Calculated properties

formula	space group	system	theory	result
elemental silicon	-	C on a lattice site complexed with N on a lattice site, charge 0, C3v symmetry, atom: the defect's N, with 3 Si as neighbours	DFT (r2SCAN)	ωE (stiffest axis, all other atoms clamped) 614 1/cm; ν̃_E (intermediate-stiffness axis, all other atoms fixed) 608 1/cm; lowest vibrational wavenumber from the single-atom partial Hessian (all other atoms frozen) 338 1/cm
monoclinic HfO2	P21/c	Zr on Hf's site next to interstitial O, charge +2, C1 symmetry, atom: the defect's O, with 2 O and 2 Hf as neighbours	PBEsol at r2SCAN's lattice	ωE (stiffest axis, all other atoms clamped) 596 1/cm
4H-SiC	P63mc	Si on C's site next to Ti on Si's site, 4H polytype, charge -1, Cs but nearly C3v symmetry, atom: the defect's Si, with 3 Si and 1 Ti as neighbours	RPBE at r2SCAN's lattice	ωE (stiffest axis, all other atoms clamped) 463 1/cm
alpha-aluminium oxide	R3̄c, rhombohedral	Ca atom occupying an Al lattice site complexed with an interstitial H atom, charge +2, C1 symmetry, atom: the defect's H, with 1 O as neighbours	DFT (r2SCAN)	ωE (stiffest axis, all other atoms clamped) 3223 1/cm; ν̃_E (intermediate-stiffness axis, all other atoms fixed) 1215 1/cm; lowest vibrational wavenumber from the single-atom partial Hessian (all other atoms frozen) 721 1/cm
beta-trisilicon tetranitride	-	Si self-interstitial, charge -1, Cs symmetry, atom: the defect's Si, with 1 N and 2 Si as neighbours	HSE06 at r2SCAN's lattice	ωE (stiffest axis, all other atoms clamped) 412 1/cm
α-quartz SiO2	P3221	interstitial H next to interstitial O, charge +1, C1 symmetry, atom: the defect's H, with 1 O as neighbours	DFT (r2SCAN)	ωE (stiffest axis, all other atoms clamped) 3037 1/cm; ν̃_E (intermediate-stiffness axis, all other atoms fixed) 1459 1/cm; lowest vibrational wavenumber from the single-atom partial Hessian (all other atoms frozen) 684 1/cm
wurtzite GaN	P63mc	Mn on Ga's site next to interstitial H, charge +1, Cs symmetry, atom: the defect's H, with 1 N and 1 Mn as neighbours	DFT (r2SCAN)	ωE (stiffest axis, all other atoms clamped) 3315 1/cm; ν̃_E (intermediate-stiffness axis, all other atoms fixed) 696 1/cm; lowest vibrational wavenumber from the single-atom partial Hessian (all other atoms frozen) 663 1/cm